{"compound": "Ba2YTaS6", "space_group": "Fm-3m", "system": "pressurized to 4 GPa", "method": "MACE-MPA-0 (machine-learned potential)", "bulk modulus K [GPa]": 74}
{"compound": "wurtzite InN", "space_group": "P63mc", "method": "WC", "bulk modulus K [GPa]": 122, "experiment": "bulk modulus 125 GPa (wurtzite, X-ray diffraction)"}
{"compound": "Ba2InNbO6 (barium indium niobate)", "space_group": "P4/mmm", "method": "PET-OMAD-S (machine-learned potential)", "bulk modulus K [GPa]": 142}
{"compound": "MnCoPtNi", "space_group": "Pmmm", "method": "PET-OMat-S (machine-learned potential)", "bulk modulus K [GPa]": 119}